compound & space group & case & method & remark & VBM depth below vacuum [eV] \\
\hline
RbAu & Pm$\bar{3}$m, cubic & (100) surface plane, terminated by a half layer of Rb over Au, from the bulk band edges & r2SCAN meta-GGA & The ionisation energy lies outside the usual range, so it may be wrong & 1.61 \\
layered perovskite NaLaTiO$_{4}$ & - & (102) surface plane, terminated by Na over O, from the bulk band edges & r2SCAN meta-GGA & - & 5.42 \\
Gd$_{2}$ZnO$_{4}$ & C2/m, monoclinic & (001) surface plane, terminated by O over Gd, from the bulk band edges & r2SCAN meta-GGA & - & 6.13 \\
Sn$_{2}$O(CN$_{2}$) & Pccn, orthorhombic & (001) surface plane, terminated by a half layer of O over N, from the bulk band edges & HSE06 hybrid DFT & - & 5.61 \\
BiAl(BO3)2 (10-1) surface & C2, monoclinic & O termination above O and O, from the bulk band edges & HSE06 hybrid DFT & - & 9.24 \\
CdRh$_{2}$O$_{4}$ & Fd$\bar{3}$m, cubic & (110) surface plane, terminated by a half layer of Rh over O, from the bulk band edges & r2SCAN meta-GGA & - & 5.29 \\
orthorhombic BaPuO$_{3}$ & - & (010) surface plane, terminated by BaO over O, from the bulk band edges & r2SCAN meta-GGA & - & 2.06 \\
Ba$_{2}$TiGe$_{2}$O$_{8}$ & P4bm, tetragonal & (110) surface plane, terminated by a half layer of O over Ba, from the bulk band edges & HSE06 hybrid DFT & - & 7.01 \\
CaFeO$_{2}$Cl & C2/m, monoclinic & (001) surface plane, terminated by Cl over Ca, from the bulk band edges & HSE06 hybrid DFT & - & 6.92 \\
BaYAgSe$_{2}$S & Cmcm, orthorhombic & (130) surface plane, terminated by Ag over BaS, from the bulk band edges & r2SCAN+rVV10 & - & 4.46 \\
half-Heusler DyPtSb & - & (311) surface plane, terminated by a half layer of Pt over Dy, from the bulk band edges & HSE06 hybrid DFT & 4f levels left out & 2.94 \\
Sr2FeSbO6 & I4/m & (110) surface, ending in O over FeSbO2, from the bulk band edges & HSE06 hybrid DFT & - & 6.65 \\
SrO$_{2}$ & Pnma, orthorhombic & (201) surface plane, terminated by O over Sr, from the bulk band edges & r2SCAN meta-GGA & - & 3.80 \\
Sr$_{3}$Mn$_{2}$O$_{8}$ & R$\bar{3}$m, rhombohedral & (01$\bar{1}$5) surface plane, terminated by O over 2 O, from the bulk band edges & r2SCAN+U & - & 5.94 \\
Ba$_{3}$(AsO$_{4}$)$_{2}$ & R$\bar{3}$m, rhombohedral & (0001) surface plane, terminated by Ba over 3 O, from the bulk band edges & HSE06 hybrid DFT & - & 5.67 \\
C$_{6}$H$_{8}$Cl$_{2}$O$_{4}$Pb$_{2}$ & P2$_{1}$/c, monoclinic & (011) surface plane, terminated by Cl over Cl, a half layer of Pb, H, HO, H$_{5}$O, C, PbH, C$_{3}$O, C, CO and Cl, from the bulk band edges & HSE06 hybrid DFT & - & 7.88 \\
alumotantite (AlTaO$_{4}$) & - & (001) surface plane, terminated by 2 O over AlTa, from the bulk band edges & r2SCAN meta-GGA & - & 8.12 \\
Rb$_{2}$NaMnO$_{4}$ & P2$_{1}$/m, monoclinic & (100) surface plane, terminated by Na over 2 O, from the bulk band edges & r2SCAN+U & - & 3.64 \\
orthorhombic InVO$_{4}$ & - & (110) surface plane, terminated by O over V and 2 O, from the bulk band edges & HSE06 hybrid DFT & - & 11.19 \\
FeCl$_{2}$·2H$_{2}$O & C2/m, monoclinic & (010) surface plane, terminated by 2 H over O and FeCl$_{2}$, from the bulk band edges & r2SCAN+U+rVV10 & - & 5.06 \\
Ag$_{2}$In$_{2}$SeS$_{3}$ & C2, monoclinic & (20$\bar{1}$) surface plane, terminated by S over In, from the bulk band edges & HSE06 hybrid DFT & - & 6.31 \\
ilmenite-type NiMnO$_{3}$ & - & (01$\bar{1}$2) surface plane, terminated by O over O and Ni, from the bulk band edges & r2SCAN+U & - & 6.72 \\
KLuS$_{2}$ & R$\bar{3}$m, rhombohedral & (10$\bar{1}$1) surface plane, terminated by a half layer of K over S, from the bulk band edges & r2SCAN meta-GGA & - & 4.57 \\
AgGaTeSe & Cc, monoclinic & (010) surface plane, terminated by AgTe over GaSe, from the bulk band edges & HSE06 hybrid DFT & - & 5.62 \\
Cd$_{3}$BeTe$_{4}$ & I$\bar{4}$2m, tetragonal & (110) surface plane, terminated by Te over 2 Cd, from the bulk band edges & HSE06 hybrid DFT & - & 5.67 \\
Li$_{4}$Ca$_{2}$MgSi$_{2}$N$_{6}$ & C2/m, monoclinic & (11$\bar{1}$) surface plane, terminated by Li over LiCaN, from the bulk band edges & HSE06 hybrid DFT & - & 4.27 \\
CsTiF$_{4}$ & P4/nmm, tetragonal & (100) surface plane, terminated by CsF over F, from the bulk band edges & r2SCAN+U & - & 2.91 \\
Ag$_{2}$S$_{2}$O$_{7}$ & P$\bar{1}$, triclinic & (100) surface plane, terminated by O over O, O and 2 Ag, from the bulk band edges & r2SCAN meta-GGA & - & 6.97 \\
ErBi$_{2}$O$_{4}$Br & P4/mmm, tetragonal & (001) surface plane, terminated by a half layer of Br over Bi, from the bulk band edges & HSE06 hybrid DFT & 4f levels left out & 7.37 \\
Al$_{4}$C$_{2}$SeS & I$\bar{4}$, tetragonal & (110) surface plane, terminated by Al over CSe, from the bulk band edges & HSE06 hybrid DFT & - & 6.29 \\
Zn$_{2}$(BO$_{3}$)(OH) & P2$_{1}$, monoclinic & (001) surface plane, terminated by H over O, from the bulk band edges & r2SCAN meta-GGA & - & 7.05 \\
spinel ZnGa$_{2}$O$_{4}$ & - & (111) surface plane, terminated by a half layer of Ga over Zn, from the bulk band edges & HSE06 hybrid DFT & - & 6.04 \\